First-principles data

crystal, symmetry, method, remark, energy of formation [eV per atom]
Y2InGaO6, R3, MACE-MPA-0 (machine-learned potential), -, -2.70
hexagonal C2GaTa, "P6_3mc, #186", PBE, -, 0.28
WMoTe4, P21/m, optB88-vdW, doubtful: it includes the strain energy of another functional's geometry, -0.14
trigonal C2GeSi, "P3m1, #156", PBE, doubtful: it includes the strain energy of another functional's geometry, 0.10